Calculated properties

[DFT (r2SCAN)] Mg substituting for Cu at the Σ5 (310)[001] symmetric tilt grain boundary in fcc Cu, one Mg atom per 0.20 nm² of boundary, pulled along its normal at 0 K with the lateral lattice held, 40-site bicrystal 3.6 Å across at its narrowest with boundaries 12 Å apart (remark: not checked against measurements; too small to tell from the scatter between runs): change in the ideal tensile strength from the clean boundary's = -9.5 %